Calculated properties

According to r2SCAN+U+rVV10, I₆Ni₂Rh (C2/m) has a Ni spin moment magnitude (with SOC) of 1.51 Bohr magnetons and a Rh spin moment magnitude (with SOC) of 0.65 Bohr magnetons. At the r2SCAN+rVV10 shifted to the HSE06 gap level, C₄H₄O₂ (P1̄) shows a long-wavelength limit of the optical refractive index n∞ of 1.70, an ε_inf of 2.88, a real part of the complex refractive index at 589 nm of 1.73, a double refraction at long wavelengths of 0.553, a birefringence (λ = 589 nm) of 0.607 and an Abbe number Vd of 29. At the DFT-r2SCAN level, CaZn₅ (Cmcm) shows a spectral position of the reflectivity minimum of 690 nm and a dip reflectivity R_dip of 57 %. According to DFT-r2SCAN, La4Zn3Al (R-3m) has a mean Bader atomic volume of lanthanum of 25.8 Å^3, a mean Bader atomic volume of zinc of 26.8 Å^3 and a mean Bader atomic volume of aluminum of 30.8 Å^3. At the DFT-r2SCAN level, TiNiAl5 (P4/mmm) shows a bulk modulus B0 of 120 GPa. At the DFT-r2SCAN level, Au₆Ge₃Sr (R3) shows a volumetric mass density of 11.5 g/cm^3. According to DFT-r2SCAN, CaIn5Al (P4/mmm) has a plasma frequency ωp of 6.55 eV, a √⟨v_F²⟩ of 11.1 ×10⁵ m/s, a ρ·λ of 13.4 ×10⁻¹⁶ Ω m², a min. plasma freq. of 6.45 eV, a ħω_p (max) of 6.60 eV and a ρλ along the most favorable axis of 13.2 ×10⁻¹⁶ Ω m². According to DFT-r2SCAN, Ir₅RhSc₆ (Cmmm) has a Sc 3d orbital occupancy per atom of 1.8, an EF-referenced center of mass of the occupied Sc 3d partial DOS of -3.07 eV, a Rh 4d orbital occupancy per atom of 8.4, an EF-referenced center of mass of the occupied Rh 4d partial DOS of -2.97 eV, an Ir 5d orbital occupancy per atom of 8.1 and an EF-referenced center of mass of the occupied Ir 5d partial DOS of -3.22 eV.